Calculated properties

We ran HSE06 on BiCuTeO₆ (space group #13) and found that its ε_inf is 4.45, its refr. index is 2.11, its birefringence is 0.327, its electronic zero-frequency reflectivity R(0) is 0.127 and its electronic polarizability volume is 16.0 Å³ per formula unit.
We ran r2SCAN on Ba2ZrTiO6 (space group Fm-3m) and found that its ε_inf is 5.13, its lattice contribution to the permittivity ε_latt is 125, its refr. index is 2.26, its birefringence is 0.000, its electronic zero-frequency reflectivity R(0) is 0.150 and its electronic polarizability volume is 19.0 Å³ per formula unit.
When Bi₅Nb₃O₁₅ (space group #30) is calculated with r²SCAN and r²SCAN+rVV10 (remark: has imaginary modes), the ε_inf is 5.60, the refr. index is 2.37, the birefringence is 0.120, the electronic zero-frequency reflectivity R(0) is 0.165, the electronic polarizability volume is 46.8 Å³ per formula unit and the highest LO frequency of the IR-active modes is 925 cm⁻¹.
We ran HSE06 on CaTi(SO₄)₃ (space group #161) and found that its ε_inf is 2.74, its refr. index is 1.66, its birefringence is 0.007, its electronic zero-frequency reflectivity R(0) is 0.061 and its electronic polarizability volume is 21.8 Å³ per formula unit.
We ran r²SCAN and r²SCAN+rVV10 on Ba2Sr2Bi2O (space group I4/mmm) and found that its ε_inf is 8.50, its lattice contribution to the permittivity ε_latt is 18.2, its refr. index is 2.92, its birefringence is 0.238, its electronic zero-frequency reflectivity R(0) is 0.239 and its electronic polarizability volume is 40.2 Å³ per formula unit.
When Mn2SnS4 (space group Cmmm) is calculated with HSE06, the ε_inf is 6.49, the refr. index is 2.55, the birefringence is 0.188, the electronic zero-frequency reflectivity R(0) is 0.190 and the electronic polarizability volume is 21.7 Å³ per formula unit.
We ran r2SCAN on La(CN2)Cl (space group P21/m) and found that its ε_inf is 4.41, its lattice contribution to the permittivity ε_latt is 9.37, its refr. index is 2.10, its birefringence is 0.411, its electronic zero-frequency reflectivity R(0) is 0.126 and its electronic polarizability volume is 10.2 Å³ per formula unit.
When BaSrZnN₂ (space group #107) is calculated with HSE06, the ε_inf is 5.46, the refr. index is 2.34, the birefringence is 0.415, the electronic zero-frequency reflectivity R(0) is 0.160 and the electronic polarizability volume is 14.9 Å³ per formula unit.
When HgZn₃Te₄ (space group #31) is calculated with r²SCAN and r²SCAN+rVV10, the ε_inf is 8.55, the lattice contribution to the permittivity ε_latt is 3.35, the refr. index is 2.92, the birefringence is 0.040, the electronic zero-frequency reflectivity R(0) is 0.240 and the electronic polarizability volume is 40.4 Å³ per formula unit.
We ran r²SCAN and r²SCAN+rVV10 on Ba₂CaAl₂P₄ (space group #12) and found that its ε_inf is 8.12, its lattice contribution to the permittivity ε_latt is 7.94, its refr. index is 2.85, its birefringence is 0.123, its electronic zero-frequency reflectivity R(0) is 0.231 and its electronic polarizability volume is 37.5 Å³ per formula unit.
We ran HSE06 on NH₄CsF₂ (space group #62) and found that its ε_inf is 2.08, its refr. index is 1.44, its birefringence is 0.020, its electronic zero-frequency reflectivity R(0) is 0.033 and its electronic polarizability volume is 6.41 Å³ per formula unit.
We ran r²SCAN+U and HSE06 on FeAlTiO5 (space group Cmc21) and found that its ε_inf is 4.35, its lattice contribution to the permittivity ε_latt is 11.3, its refr. index is 2.08, its birefringence is 0.119, its electronic zero-frequency reflectivity R(0) is 0.124 and its electronic polarizability volume is 10.9 Å³ per formula unit.
When VMoF₆ (space group #148) is calculated with r²SCAN+U and HSE06, the ε_inf is 2.70, the lattice contribution to the permittivity ε_latt is 2.77, the refr. index is 1.64, the birefringence is 0.029, the electronic zero-frequency reflectivity R(0) is 0.059 and the electronic polarizability volume is 9.12 Å³ per formula unit.
When Cu2ZnSiSe4 (space group I-42m) is calculated with HSE06, the ε_inf is 7.16, the refr. index is 2.68, the birefringence is 0.062, the electronic zero-frequency reflectivity R(0) is 0.208 and the electronic polarizability volume is 27.1 Å³ per formula unit.
When Cs2Pt (space group P63/mmc) is calculated with r2SCAN, the ε_inf is 6.23, the lattice contribution to the permittivity ε_latt is 19.8, the refr. index is 2.50, the birefringence is 0.119, the electronic zero-frequency reflectivity R(0) is 0.183 and the electronic polarizability volume is 17.3 Å³ per formula unit.
When ZnAlPS (space group #160) is calculated with r2SCAN, the ε_inf is 6.34, the lattice contribution to the permittivity ε_latt is 2.84, the refr. index is 2.52, the birefringence is 0.007, the electronic zero-frequency reflectivity R(0) is 0.186 and the electronic polarizability volume is 12.3 Å³ per formula unit.